MS1 gives the (0001) surface of U2N3 (P-3m1) (17.0 Å film) a work function of 3.82 eV. DFT-PBEsol gives a Tl-on-Al substitution (Tl_Al) (next to 2 Al and 10 Pt) in Al3Pt5 (No. 55) (1-in-12 replacement) a substitution energy of 2.75 eV. HISS predicts that Mg3O4Zn(010) (No. 8) (film 4.9 angstroms in thickness) has an electron affinity of 2.21 eV. hybrid DFT (HSE06) gives a neutral Au vacancy (V_Au) in AuBiLa (No. 194) (supercell of 36 atoms) a calculated gap between filled and empty levels of 0.000 eV. PET-OMAD-S (machine-learned potential) predicts that Mo3V3W2 (No. 71) has a volume of 14.5 Å³/atom. DFT-PBEsol gives Na substituting for Al (site 2 of 2) in D022 NbAl3 (I4/mmm) (3.7% Na) a density of states within about 0.4 eV of the Fermi level of 0.288 states/eV per atom. DFT-PBEsol gives Al10CoCuW4 (No. 47) a lattice constant a of 3.751 Å, a lattice constant b of 7.477 Å and a lattice constant c of 8.189 Å. optPBE-vdW gives Co3Fe2Ni3 (No. 2) a density of states within about 0.4 eV of the Fermi level of 1.229 states/eV per atom, a spin polarisation near the Fermi level of -42.64 % and a largest spin moment on one atom of 2.303 μB. DFT (r2SCAN) predicts that an As-on-P substitution (As_P) (next to 2 Al and 2 B) in Al3B2GaP6 (No. 5) (1-in-18 replacement) has a lattice constant a of 5.119 Å, a lattice constant b of 16.02 Å, a lattice constant c of 5.126 Å, a mean distance from the doped site to its 4 nearest neighbours of 2.290 Å and a change in volume per atom of 0.821 %. r²SCAN+rVV10 predicts that a free-standing 2D crystal of MoPt2Se8V (No. 3) (2-layer) has a net moment of 0.08 μB/atom. r²SCAN+SOC gives a neutral Ti vacancy (V_Ti) in C4NbTaTi2 (No. 47) (supercell of 32 atoms) a density of states within about 0.4 eV of the Fermi level of 0.243 states/eV per atom. MACE-MPA-0 (machine-learned potential) gives a neutral Sr-on-Ca antisite defect (Sr_Ca) in Ca2Sb3Sr3 (No. 193) (32-atom cell, μi = μi(pure element)) a defect formation energy of 0.02 eV. hybrid DFT (HSE06) predicts that CsTl2NbTe2Se2 (Fmm2) has a mean distance from Se to its nearest neighbour of 2.368 Å. OFR2 gives Ag2Mg13 (No. 2) a density of states within about 0.4 eV of the Fermi level of 0.356 states/eV per atom. DFT-PBEsol gives As2C2HfTa3 (No. 156) a density of states within about 0.4 eV of the Fermi level of 0.264 states/eV per atom. PET-OMat-S (machine-learned potential) gives Mg3Sr4Zn2(110) (No. 12) (film 17.0 angstroms in thickness) a surface energy of 0.54 J/m2. hybrid DFT (HSE06) predicts that MgP2Pd5Y (No. 123) (remark: doubtful: it includes the strain energy of another functional's geometry) has an energy of formation of -1.05 eV/atom. hybrid DFT (HSE06) predicts that AgSbSe3(100) (No. 12) (film 6.8 angstroms in thickness) (remark: doubtful: it includes the strain energy of another functional's geometry) has a surface energy of 0.13 J/m2. DFT-PBEsol predicts that a neutral S vacancy (V_S) (next to 2 In and 2 Sc) in In2S4Sc (No. 74) (28-atom cell, μi = μi(pure element)) has a defect formation energy of 1.87 eV. DFT (r2SCAN) gives SnGe5 (P63mc) a lattice constant a of 4.111 Å and a lattice constant c of 20.38 Å. PET-OMat-S (machine-learned potential) predicts that As4CuGe3(110) (No. 31) (film 10.4 angstroms in thickness) has a surface energy of 0.43 J/m2. SevenNet-0 (machine-learned potential) gives a neutral Rh-on-Bi antisite (site 3 of 4) in Y4Rh3Bi8 (P-4m2) (30-atom cell, from the pure elements) a defect formation energy of 1.31 eV. hybrid DFT (HSE06) predicts that Cd5S4Te2Zn (No. 156) has a calculated widest gap near the Fermi level of 0.657 eV and a calculated gap between filled and empty levels of 0.657 eV. mTASK predicts that MgLa2Zn3Al4 (C222) has a density of states within about 0.4 eV of the Fermi level of 0.271 states/eV per atom. DFT (r2SCAN) gives CoNiZnZr(110) (No. 216) (film 4.2 angstroms in thickness) a work function of 3.73 eV. optPBE-vdW gives Ba3Cu2O6(101) (No. 139) (film 11.5 angstroms in thickness) a density of states within about 0.2 eV of the Fermi level of 0.752 states/eV per atom. rVV10 predicts that a La-on-Ti substitution (La_Ti) in 1T-titanium disulfide (1-in-9 replacement) has a substitution energy of 0.43 eV. HISS gives the (110) surface of Pt4Pd4Bi (I4/mmm) (12.0 Å film) a density of states within about 0.2 eV of the Fermi level of 0.562 states/eV per atom. vdW-DF gives a C-on-N substitution (C_N) (next to 2 Hf, 2 Ti and 2 Zr) in HfN2TiZr2 (No. 38) (1-in-8 replacement) a density of states within about 0.4 eV of the Fermi level of 0.545 states/eV per atom. DFT-PBEsol predicts that a Zn-on-Ga substitution (Zn_Ga) (site 1 of 5) in Ba2CuGa7 (No. 21) (1-in-21 replacement) has a density of states within about 0.4 eV of the Fermi level of 0.377 states/eV per atom. PBEsol+SOC predicts that the (100) surface of ErPdAsP (P4/nmm) (3.9 Å film) has a net moment of 0.60 μB/atom. DFT-PBEsol predicts that a neutral Ni vacancy (V_Ni) in LaNi2ScSn2 (No. 12) (24-atom cell, μi = μi(pure element)) has a defect formation energy of 1.17 eV.